Computed values

The (100) surface of Ga1 In1 P1 Sb1 (Pmm2) (10.5 Å thick) was studied in r²SCAN+rVV10, where its computed band gap equals 0.60 eV.

Ca2 In1 Ir2 (P4/mbm) was studied in HSE06 hybrid DFT, where its computed band gap equals 0.00 eV.

Within DFT (PBEsol), the (100) surface of gadolinium ditelluride (GdTe2) (P4/nmm) (6.6 Å thick) is found to have a computed band gap of 0.00 eV.

The (010) surface of GaNbO4 (Pnc2) (7.0 Å film) was studied in HSE06 hybrid DFT, where its computed band gap equals 4.84 eV.